Crystal; Symmetry; System; experiment; Functional; Result
K2TiTeO6; P-31c; (0001) surface, against: water; -; r2SCAN+rVV10; "semilocal ionisation potential IP = E_vac − E_V 3.76 eV; electron affinity at the semilocal level 0.98 eV"
K2ThO3; C2/c, monoclinic; -; -; HSE06 hybrid DFT; theoretical band gap 5.39 eV
perovskite sodium antimonate; -; -; NaSbO3 (ilmenite, R-3): band gap = 3.6 eV; DD-r2SCANH with spin-orbit coupling; theoretical band gap 4.20 eV
Y3Bi2Se; P-3m1, trigonal; -; -; r2SCAN+rVV10; bulk modulus K 67 GPa